HSE06 hybrid DFT gives near-interfacial oxygen vacancy in the GeO<sub>2</sub>/Ge(001) system (interface 1, depth 4.1 Å into a-GeO<sub>2</sub>, 2 germanium neighbors) (remark: one site in one model; shallow levels aren't counted) a q for all E<sub>F</sub> within the Ge band gap of 0.00 e.